{"formula": "substitutional S impurity at a lattice site 2.2 Å beneath the (111) surface of Rh", "xc": "rev-vdW-DF2", "height of S above the clean surface's top atoms [Å]": -1.58, "displacement of S from the lattice site [Å]": 0.70, "distance from S to the nearest Rh [Å]": 2.22, "Bader charge of S [e]": -0.15, "largest displacement of a host atom [Å]": 0.25}
{"formula": "a-In–Ga–Zn–O with cation ratio In:Ga:Zn = 1:3:2", "case": "In atom (neighbours O at 2.09, 2.17, 2.21 and 2.30 Å; H at 1.80 Å; nearest metal Zn at 3.01 Å; 1.8 Å from the defect) at interstitial H (charge -1; as H on metal; nearest metals In at 1.8 Å, Zn at 2.2 Å, Zn at 2.9 Å, Zn at 2.9 Å and Ga at 3.1 Å)", "xc": "r²SCAN", "remark": "not checked against measurements; a learned potential made the glass; usually not the lowest form at this charge; includes a lasting rearrangement of the glass; without the cell's charged background, about 0.2 eV higher per unit of positive charge; with the core hole its sign may differ", "initial-state In 1s binding-energy shift (relative to its element's mean in the defect-free film) [eV]": 0.46, "initial-state In 1s binding-energy shift (relative to the same atom without the defect) [eV]": 0.16}
{"formula": "alpha-quartz SiO2", "sg": "P3221", "case": "Pt on Si's site, net spin 2 μB at charge 0 and 1 μB at charge -1", "xc": "HISS", "remark": "this method missed its lab check", "transition level above valence band (0/-1) [eV]": 3.78, "transition level below conduction band (0/-1) [eV]": 5.19}
{"formula": "gaseous WO(OiPr)4", "xc": "PBE0-D3(BJ)", "shortest W-O distance (centre to ligand) [Å]": 1.695, "longest W-O distance (centre to ligand) [Å]": 1.897, "intrinsic atomic orbital charge on the central W [e]": 1.99, "Bader charge on the central W [e]": 3.08}
{"formula": "an O vacancy with added 2 H near the interface of Si4O5N2 on Si(001)", "case": "0.3 Å into the amorphous Si4O5N2 from interface 1", "xc": "HSE06", "remark": "one site in one model; one charge is only metastable; the passivant doesn't stay bonded at the defect; this method missed its lab check", "transition level above valence band of Si (+2/0) [eV]": -0.65, "transition level above valence band of Si (+1/0) [eV]": -1.50}
{"formula": "polar orthorhombic ZrO2", "case": "Ni interstitial defect (Ni_i)", "xc": "G0W0@r²SCAN + r²SCAN relaxation energies", "remark": "a lower state may be missing; less sure for a partly filled d or f shell; the host's gap may be too narrow; not converged with the cell's size; not checked against measurements", "transition level above valence band (+4/+3) [eV]": 0.78, "transition level above valence band (+1/0) [eV]": 3.93, "transition level above valence band (0/-2) [eV]": 4.79}
{"formula": "bare non-crystalline InGaZnO4", "case": "O atom (bonded to C; one of 5 alike) of intact adsorbed W(CO)6, adsorption density 0.86 nm⁻²", "xc": "r²SCAN on r²SCAN+rVV10 geometries", "remark": "one small patch, and a learned potential made the glass; a bond of the surface opens", "Bader charge of O (ground state) [e]": -1.18, "Bader charge of O (with the core hole, counting its charge) [e]": -0.73, "adsorbate's gain of Bader electrons with the core hole (which overstates the charge transfer)": 0.25, "range of the initial-state O 1s shifts over the like atoms (highest less lowest) [eV]": 0.47}
{"formula": "Ga4NiY", "sg": "Cmcm", "case": "at the r2SCAN equilibrium geometry, lattice constants ordered a < c < b", "xc": "r²SCAN", "ballistic conductance per area (across the (111) plane) [×10¹⁵ S/m²]": 0.516}
{"formula": "wurtzite-structure AlN containing 33.3 at.% zinc and 16.7 at.% vanadium relative to total cations", "case": "0 GPa, Al24Zn16V8N48 quasirandom supercell, single configuration", "xc": "r²SCAN+rVV10", "effective coordination number of Al": 3.9, "mean bond length of Al [Å]": 1.887, "effective coordination number of V": 3.8, "mean bond length of V [Å]": 1.822, "effective coordination number of Zn": 3.8, "mean bond length of Zn [Å]": 2.000}
{"formula": "gaseous GeMe3(Me-amd)", "case": "name: (N,N'-dimethylacetamidinato)trimethylgermane", "xc": "binary-encounter-Bethe (BEB) theory on Hartree-Fock orbitals with an ωB97M-V threshold", "remark": "not checked against measurements", "total electron-impact ionization cross section at 50 eV [Å²]": 24.9, "total electron-impact ionization cross section at 70 eV [Å²]": 26.4, "total electron-impact ionization cross section at 100 eV [Å²]": 25.7, "total electron-impact ionization cross section at 200 eV [Å²]": 20.3, "total electron-impact ionization cross section at 500 eV [Å²]": 11.8, "total electron-impact ionization cross section at 1000 eV [Å²]": 7.15}
{"formula": "a-In–Ga–Zn–O with cation ratio In:Ga:Zn = 5:1:3", "case": "In atom (bonded to 5 O; to 6 O without the defect; 2.56 Å from the defect) at an O vacancy holding two H (charge +2; as one H on metal and a hydroxyl; the missing O was bonded to 3 In and 1 Zn; nearest metals In at 2.1 Å, In at 2.1 Å, In at 2.6 Å, Zn at 2.7 Å and In at 3.6 Å)", "xc": "HSE06 on r²SCAN geometries", "remark": "such values missed their lab check, which had only other elements; a learned potential made the glass; includes a lasting rearrangement of the glass; the sign means little, as η is near 1", "quadrupole coupling C_Q of ¹¹⁵In [MHz]": -167}
{"formula": "combined attack of HF and H3O⁺ on a Ge(OH)3-OGe(OH)3 cluster representing GeO2 with Ge–O bond rupture in aqueous medium", "case": "microsolvated by 3 additional H2O, c(preassociated etchant) = 1 mol/L, associative path", "xc": "LC-ωPBE-D3(BJ)/SMD//B3LYP-D4", "remark": "this method missed its lab check", "Gibbs energy barrier at 25 °C (largest rise from the reactants or any minimum reached first) [kJ/mol]": 39.8, "log10 of the Eyring rate per bond in s⁻¹ (25 °C, 1 mol/L of preassociated etchant)": 5.8}